According to DFT-r2SCAN, the neutral F vacancy in PdRb2F2Cl2 in Pmm2 (28-atom supercell) has a total spin moment per cell of 1 Bohr magnetons and a highest spin moment of any atom of 0.567 Bohr magnetons.
According to PBEsol+D3, In incorporated on the Si sublattice in ZnMg3Si2O8 in P-3m1 (1 of 6 replaced) has a total spin moment per cell of 0.992 Bohr magnetons and a highest spin moment of any atom of 0.138 Bohr magnetons.
At the DFT-r2SCAN level, Ba substituting for La (7-fold site) in La3BiO7 in Cmcm (1 in 12) shows a total spin moment per cell of 1 Bohr magnetons and a highest spin moment of any atom of 0.731 Bohr magnetons.
At the DFT-r2SCAN level, Au incorporated on the Pt sublattice in PtCs3H5 in P4/mbm (1 of 4 replaced) shows a total spin moment per cell of 0.999 Bohr magnetons and a highest spin moment of any atom of 0.061 Bohr magnetons.
At the DFT-r2SCAN level, vanadium incorporated on the Hf sublattice in HfBaS3 in Cmmm (1 of 6 replaced) shows a total spin moment per cell of 1 Bohr magnetons and a highest spin moment of any atom of 1.077 Bohr magnetons.
At the DFT (LDA) level, a neutral H vacancy (site 4 of 4) in ZnN2H4Te in P21 (32-atom cell) shows a total spin moment per cell of 1 Bohr magnetons.
At the GAM level, the neutral Ga vacancy (site 3 of 5) in Ga5InP4As2 in Cm (36-atom supercell) shows a total spin moment per cell of 1.068 Bohr magnetons and a highest spin moment of any atom of 0.191 Bohr magnetons.
According to AM05, Ru incorporated on the Zn sublattice in orthorhombic ZnSiN2 in Pna21 (12.5% Ru substitution) has a total spin moment per cell of 2 Bohr magnetons and a highest spin moment of any atom of 1.307 Bohr magnetons.
At the DFT-PBEsol level, Te incorporated on the Cu sublattice in 3R β-CuCNS (1 of 8 replaced) shows a total spin moment per cell of 1 Bohr magnetons.
At the DFT-r2SCAN level, a neutral O vacancy (site 2 of 4) in LiFeSiO4 in Pc (28-atom cell) shows a total spin moment per cell of 20 Bohr magnetons and a highest spin moment of any atom of 3.892 Bohr magnetons.
According to DFT-PBEsol, Ge incorporated on the N sublattice in Al3NP2 in Imm2 (1 of 9 replaced) (remark: doubtful: the moment doesn't fit the electron count, so bands are partly filled on this k-mesh) has a total spin moment per cell of 0.612 Bohr magnetons and a highest spin moment of any atom of 0.128 Bohr magnetons.
At the DFT-r2SCAN level, a neutral Rb vacancy in Rb2CaMgSb2 in P-4m2 (24-atom cell) shows a total spin moment per cell of 1 Bohr magnetons and a highest spin moment of any atom of 0.141 Bohr magnetons.
According to DFT-r2SCAN, Re incorporated on the Si sublattice (site 2 of 3) in orthorhombic BaSi2 in Pnma (1 of 16 replaced) has a total spin moment per cell of 1.081 Bohr magnetons and a highest spin moment of any atom of 0.731 Bohr magnetons.
According to LDA+U, Cu incorporated on the Mg sublattice in MgBaF4 in Cmc21 (1 of 4 replaced) has a total spin moment per cell of 1 Bohr magnetons and a highest spin moment of any atom of 0.795 Bohr magnetons.
According to PBEsol+SOC, the neutral Cl vacancy in a sheet of CuC4N2H4Cl2 (26-atom supercell) has a total spin moment per cell of 0.997 Bohr magnetons, a highest spin moment of any atom of 0.314 Bohr magnetons and a maximum on-site orbital magnetic moment (absolute value) of 0.010 Bohr magnetons.
According to TM, Rh substituting for Si (site 5 of 5) in SiC in P3m1 (1 in 20) (remark: doubtful) has a total spin moment per cell of 0.499 Bohr magnetons and a highest spin moment of any atom of 0.200 Bohr magnetons.
At the r²SCAN+rVV10 level, Se substituting for I (next to 2 In, 3 Rb and 1 Tl) in Rb2TlInI4 in P2/m (1 in 16) shows a total spin moment per cell of 1 Bohr magnetons and a highest spin moment of any atom of 0.226 Bohr magnetons.
According to DFT-PBEsol, Bi incorporated on the Sn sublattice in SnCdK2 in Cmcm (1 of 8 replaced) (remark: doubtful) has a total spin moment per cell of 0.250 Bohr magnetons and a highest spin moment of any atom of 0.013 Bohr magnetons.
According to DFT-r2SCAN, Sb incorporated on the Se sublattice in alpha-BiSeO3Cl (1 of 4 replaced) has a total spin moment per cell of 1 Bohr magnetons and a highest spin moment of any atom of 0.165 Bohr magnetons.
According to DD-r²SCANH, Zn substituting for B in LiBC4N4 in P-43m (1 in 4) has a total spin moment per cell of 1 Bohr magnetons and a highest spin moment of any atom of 0.102 Bohr magnetons.
According to DFT-r2SCAN, the neutral Ru vacancy in RuBa2H6 in Fm-3m (36-atom supercell) has a total spin moment per cell of 2 Bohr magnetons.
According to r²SCAN+D3(BJ)-ATM, the neutral Mg vacancy (site 1 of 3) in ZnCd2Mg3Se6 in P3m1 (48-atom supercell) (remark: doubtful: the moment doesn't fit the electron count, so bands are partly filled on this k-mesh) has a total spin moment per cell of 1.777 Bohr magnetons and a highest spin moment of any atom of 0.322 Bohr magnetons.
At the DFT-r2SCAN level, Cu substituting for Ca in titanite-type CaGe2O5 in C2/c (1 in 4) shows a total spin moment per cell of 0.999 Bohr magnetons and a highest spin moment of any atom of 0.691 Bohr magnetons.
At the AM05 level, a neutral interstitial H atom in TaTlF6 in R-3 (32-atom supercell) shows a total spin moment per cell of 0.998 Bohr magnetons and a highest spin moment of any atom of 0.343 Bohr magnetons.
According to DFT-PBEsol, a neutral Bi-on-Ca antisite (site 2 of 2) in Ca8AuBi5 in I-4 (28-atom cell) has a total spin moment per cell of 0.970 Bohr magnetons and a highest spin moment of any atom of 0.131 Bohr magnetons.
At the MGGAC level, Pb substituting for Ta in ferroelectric LiTaO3 in R3c (1 in 8) shows a total spin moment per cell of 1 Bohr magnetons and a highest spin moment of any atom of 0.136 Bohr magnetons.
According to DFT-HSE06, Zr substituting for Bi (site 1 of 2) in Sr2Bi2O5 in P21/m (1 in 8) (remark: doubtful) has a total spin moment per cell of 0.000 Bohr magnetons and a highest spin moment of any atom of 0.000 Bohr magnetons.
According to DFT-PBEsol, the neutral Cd vacancy (site 1 of 3) in HgCd5Te6 in R3 (24-atom supercell) (remark: doubtful) has a total spin moment per cell of 0.297 Bohr magnetons and a highest spin moment of any atom of 0.044 Bohr magnetons.
At the DFT-r2SCAN level, Tl substituting for Pb in cotunnite (PbCl2) in Pnma (1 in 8) shows a total spin moment per cell of 1 Bohr magnetons and a highest spin moment of any atom of 0.273 Bohr magnetons.
At the DFT-PBEsol level, a neutral native H interstitial in LiF2H in P63/mmc (32-atom supercell) shows a total spin moment per cell of 1 Bohr magnetons.
At the DFT-PBEsol level, C incorporated on the N sublattice in Ba4NaB3N6 in Im-3m (1 of 12 replaced) shows a total spin moment per cell of 1 Bohr magnetons and a highest spin moment of any atom of 0.224 Bohr magnetons.
According to DFT-PBEsol, a neutral F vacancy in CsSnF2Br in Cm (35-atom cell) has a total spin moment per cell of 1 Bohr magnetons.